Simulation summary

Formula	System	Theory	Remark	Result
SiCl3CH2CHCH2* → CH2CHCH2* + SiCl3* step on Si-terminated RhSi(011), MnP prototype, with b < a < c	-	RPBE//rev-vdW-DF2	not checked against measurements	reaction energy with each species adsorbed separately -0.48 eV
the reaction SiHOCH(CH3)2* → SiOCH(CH3)2* + H* on Si-terminated C49-TiSi2(021) (axes a < c < b)	-	rev-vdW-DF2	not checked against measurements; the surface itself rearranges	reaction energy with each species adsorbed separately -0.59 eV
the reaction MoHCp(CO)3* + O* → MoH(cyclo[CCHCHCHCH])(CO)3* + OH* on Mo(110)	-	r2SCAN+rVV10//rev-vdW-DF2	this method puts whole depositions too far uphill	reaction energy with each species adsorbed separately 1.07 eV
surface reaction PFO_ads → PF_ads + O_ads on single-crystal Ir(111)	-	rev-vdW-DF2	not checked against measurements	reaction energy with each species adsorbed separately 0.32 eV
clean ruthenium (0001) surface	reaction Ru(tmm)(CO)3 → Ru(tmm)(CO)2* + CO* (Ru(tmm)(CO)3 = tricarbonyl(trimethylenemethane)ruthenium) at a full inhibitor layer of hexanethiol (bound by HexSH → C6H13S* + ½ H2; 5.7 per nm²), 1.57 nm² cell	optB88-vdW//r2SCAN+rVV10	not checked against measurements; a spectator ligand has slipped on or left its metal; the inhibitors move aside, over an unknown barrier	E(adsorbed products) − E(separated reactants) 1.64 eV
NiAl(110) surface carrying 9.7 F atoms per nm² on its terrace	etch step *NiF + *F → NiF2(g) (the Ni is an adatom, and takes F from the terrace), 0.92 nm² cell	RPBE//r2SCAN+rVV10	not checked against measurements; its electronic state is in doubt; other bonds change too	reaction energy with the adsorbed products as the final state -0.78 eV
cleavage of fluorine from surface-bound SiH2F, with SiH2 and F both staying adsorbed, on Mo3Si(110) terminated by silicon	-	optB88-vdW//rev-vdW-DF2	not checked against measurements	reaction energy with each species adsorbed separately 0.06 eV
Mo(NH2)Br2(ad) → Mo(HBr)(NH)Br(ad) step on the Mo/N termination of β-Mo2N(001)	-	RPBE//rev-vdW-DF2	this method puts whole depositions too far uphill; the program warned about an electronic state	reaction energy with each species adsorbed separately 1.37 eV
cleavage of hydrogen from surface-bound CH3C(CH)O, with CH3C(C)O and H both staying adsorbed, on RuAl(100) terminated by aluminum	-	optB88-vdW//rev-vdW-DF2	not checked against measurements	reaction energy with each species adsorbed separately 0.37 eV
methylated a-SiO2 slab modeling SiOCH, bearing 2.8 Si-CH3 groups and 1.4 OH groups per nm²	reaction O-H* + SiMe2Cl2 → O-SiMe2Cl* + HCl (SiMe2Cl2 = dichlorodimethylsilane), 1.45 nm² cell	rev-vdW-DF2//r2SCAN+rVV10	not checked against measurements; one patch of a glass that a learned potential made; the slab may have a lower form	E(adsorbed products) − E(separated reactants) -0.68 eV; ΔE_r for non-interacting reactants going to non-interacting products -0.40 eV; desorption energy E_des of the gas-phase product 0.28 eV
CH3N(CH2)CH2CH(CH3)O + O → CH3N(CH)CH2CH(CH3)O + OH reaction with all species adsorbed on Ni(111)	-	optB88-vdW//rev-vdW-DF2	not checked against measurements	reaction energy with each species adsorbed separately 0.21 eV
hydroxylated m-HfO2(-111), OH_t = 2.3 nm⁻² and OH_br = 2.3 nm⁻² (t = terminal, br = bridging)	reaction O-H* + AlEt3 → O-AlEt2* + C2H6 (first ligand exchange), 1.31 nm² cell	rev-vdW-DF2//r2SCAN+rVV10	not checked against measurements; other bonds change too	energy change on going from the separated reactants to the separated products -2.81 eV; ΔE_rxn from the separated reactants to the adsorbed products, prior to desorption -2.32 eV
4H-SiC(0001) that is otherwise covered with H	reaction BH3(g) → BH2* + H* (dissociative adsorption) at two neighbouring top atoms (bare Si and bare Si), 0.98 nm² cell	rev-vdW-DF2//r2SCAN+rVV10	not checked against measurements; its electronic state is in doubt	ΔE_rxn from the separated reactants to the product -2.88 eV
otherwise H-covered Si(001)-2×1 with rebonded SB steps	reaction CH3* + H* → CH4(g) (recombinative desorption) at two neighbouring rebonded atoms at a step's foot (Si-CH3 and Si-H), 4.73 nm² cell	RPBE//r2SCAN+rVV10	not checked against measurements; a state with two lone dangling bonds may have a lower, spin-polarized form	net reaction energy to the desorbed, separated products 1.72 eV; ΔE(ads. products), pre-desorption reaction energy 1.80 eV; desorption energy E_des (gaseous product) -0.08 eV
a-Si3N4 slab terminated by NH2 (4.3 nm⁻²) and NH (4.3 nm⁻²)	reaction [CHO2]* + Hf(NMe2)4 → NMe2* + [CHO2]Hf(NMe2)3 (Hf(NMe2)4 = tetrakis(dimethylamido)hafnium) at a full inhibitor layer of HCOOH (bound by HCOOH + NH2* → CHO2* + NH3; 4.3 per nm²), less one molecule per cell,, 1.16 nm² cell	optB88-vdW//r2SCAN+rVV10	not checked against measurements; its edge-sharing tetrahedra may be unusually reactive; one patch of a glass that a learned potential made; the slab has a lower form	E(adsorbed products) − E(separated reactants) -1.73 eV; ΔE_r for non-interacting reactants going to non-interacting products -0.78 eV
amorphous Al2O3 surface bearing 7.2 OH groups per nm²	reaction O-H* + GeCl4 → O-GeCl3* + HCl, 1.11 nm² cell	rev-vdW-DF2//r2SCAN+rVV10	not checked against measurements; one patch of a glass that a learned potential made; the slab has a lower form	E(adsorbed products) − E(separated reactants) -0.65 eV; ΔE_r for non-interacting reactants going to non-interacting products -0.26 eV; desorption energy E_des of the gas-phase product 0.39 eV